We ran DFT-HSE06 on orthorhombic TiTa2C3 (Immm) (with the lattice vectors of HfTa2C3) and found that its density of states within about 0.2 eV of the Fermi level is 0.264 states/eV per atom.
When rhombohedral Cd4BeTe5 (R3m) is calculated with DFT-HSE06, the calculated smallest direct gap is 1.743 eV.
We ran DFT-PBEsol on monoclinic ZnCd3O2S2 (C2) and found that its bulk modulus is 86 GPa.
We ran r2SCAN+rVV10 on monoclinic Sc2STeSe (P2/m) and found that its volume is 24.6 Å³/atom.
We ran PET-OMat-S (machine-learned potential) on Mg5S4Se (C2/m) and found that its lowest optical phonon at the zone centre (negative if imaginary) is 106.0 cm⁻¹.
We ran DFT-HSE06 on triclinic HfScAu8Zn2 (P-1) (P = 1.5 GPa) and found that its volume is 17.4 Å³/atom.
When trigonal TiMoSSe3 (P3m1) is calculated with PBEsol+DMFT, the largest lasting moment of a d shell in the paramagnet is 0.079 μB, the largest instantaneous moment of a d shell is 1.764 μB and the mass enhancement of the quasiparticles is 1.103.
We ran DFT-HSE06 on tetragonal Co2Pt8ZnCd (I4/mmm) (P = 5 GPa) and found that its calculated band gap is 0.00 eV.